r2SCAN + T-matrix and Boltzmann transport run on GaInZnO₄ (space group No. 160), F at an interstitial site, ordered model, charge -1, no free-carrier scattering, 1e20 defects/cm³ (remark: this method missed its lab check on dopants that give free carriers; the defect's scattering is probably a little low; the real, disordered material conducts heat much less well) finished: κph(300 K) along c = 15.5 W/(m·K)
r2SCAN + T-matrix and Boltzmann transport run on cubic InP (space group No. 216), C at an interstitial site, neutral, 2 unpaired electrons, 1e20 defects/cm³ (remark: this method missed its lab check; leaves out scattering by the defect's spin or reorientation; rough, as an atom is too loosely held to be harmonic) finished: lattice thermal conductivity at 300 K with defect scattering from force-constant changes only (defect mass neglected) = 22.9 W/(m·K)
r2SCAN + T-matrix and Boltzmann transport run on wurtzite InN, vanadium-on-In substitution, charge +2, no free-carrier scattering, 1e20 defects/cm³ (remark: this method missed its lab check on dopants that give free carriers; the defect's scattering is probably a little low; the change in the bonds probably reaches beyond the atoms calculated) finished: lattice thermal conductivity perpendicular to the c axis at 300 K = 57.2 W/(m·K), κph(300 K) along c = 60.9 W/(m·K)
r2SCAN + T-matrix and Boltzmann transport run on wurtzite BeO, Sb-on-Be substitution, charge +3, no free-carrier scattering, 1e20 defects/cm³, averaged over directions (remark: this method missed its lab check on dopants that give free carriers; the defect's scattering is probably a little low; its structure depends on the supercell's size) finished: lattice thermal conductivity at 300 K with defect scattering from force-constant changes only = 146 W/(m·K)